| formula | space group | theory | reflectance dip wavelength [nm] | reflectance at the dip minimum [%] |
|---|---|---|---|---|
| ScIrGe | P-62m | r2SCAN | 510 | 39 |